Computed values

[DFT-PBEsol] BaCuAs₂ [Cmcm]: bulk modulus = 68 GPa
[DFT-PBEsol] Hf3NbNi2 [Fmm2]: bulk modulus = 158 GPa
[DFT (LDA)] BiGaO₂S [P4mm]: bulk modulus = 115 GPa
[DFT-PBEsol] CsLaLuF₇ [Amm2]: bulk modulus = 54 GPa
[SevenNet-0 (machine-learned potential)] MgCdZn₂Te₄ [P4̄2m]: bulk modulus = 38 GPa
[DFT-PBEsol] WNi3 [Pm-3m]: bulk modulus = 263 GPa
[DFT-PBEsol] Al₄P₂AsSb [R3m]: bulk modulus = 72 GPa
[HISS] TiIn3 [I4/mmm]: bulk modulus = 88 GPa
[PET-OMat-S (machine-learned potential)] Ta₂Ge₃ [I4/mmm]: bulk modulus = 143 GPa
[DFT-r2SCAN] ScZr₃C [Pm3̄m]: bulk modulus = 120 GPa
[MACE-MPA-0 (machine-learned potential)] InAl₄PSb₄ [R3m]: bulk modulus = 52 GPa
[MACE-MPA-0 (machine-learned potential)] CoPt₅ [P4/mmm]: bulk modulus = 256 GPa
[DFT-PBEsol] Ti₂Nb₃CN₄ [P6̄m2]: bulk modulus = 298 GPa
[DFT-PBEsol] In₄NAs₂Bi [P3m1]: bulk modulus = 53 GPa
[DFT-PBEsol] strontium sulfate (SrSO₄) [I4₁/amd]: bulk modulus = 69 GPa; vs measured: SrSO4 (celestite, Pnma): bulk modulus 81.9 GPa (isotropic polycrystal average)
[DFT-HSE06] Cu₃Ti [Fm3̄m]: bulk modulus = 140 GPa
[DFT-PBEsol] Zn3Al2O6 [R3m]: bulk modulus = 177 GPa
[DFT-PBEsol] Cs4Au2PSb [Amm2]: bulk modulus = 17 GPa
[PET-MAD-S 1.6 (machine-learned potential)] CaInF6 [Fm-3m]: bulk modulus = 56 GPa
[DFT-r2SCAN] Ba₂Sb [Fm3̄m]: bulk modulus = 26 GPa
[DFT-PBEsol] Na₃ClBr₂ [P3̄m1]: bulk modulus = 23 GPa
[DFT-PBEsol] BaRh₂GeP [I4mm]: bulk modulus = 85 GPa
[PET-OMat-S (machine-learned potential)] In2Ga3As3P2 [R3m]: bulk modulus = 58 GPa
[DFT-PBEsol] Cu₂SiS₃ [Imm2]: bulk modulus = 94 GPa